formula  symmetry  functional  absorption cross section per unit volume of a small sphere in water from 400 to 700 nm [μm²/μm³]  absorption cross section per unit volume of a small sphere in water from 700 to 1350 nm [μm²/μm³]
ThNiAs  #109  r2SCAN  14  5.4
Mg₂WB₆  #191  r2SCAN  11  6.5
LaPtCuGa₅  #44  r2SCAN  13  4.3
Ba₂IrZnN  #123  r²SCAN+rVV10  25  11
La₄BiSb₂P  #10  r²SCAN+rVV10  11  5.1
Ti₂VAlC  #123  r2SCAN  12  4.2
BaIn₂  #74  r2SCAN  12  3.5
Y₄RuTe₃  #65  r²SCAN+rVV10  11  7.4
SrAg₅  #191  r2SCAN  57  3.1
purple plague (AuAl₂)  #225  r2SCAN  25  1.9
Fe₆CoIr  #123  r2SCAN  15  4.7
Ba4SrAl6  P-6m2  r2SCAN  18  7.0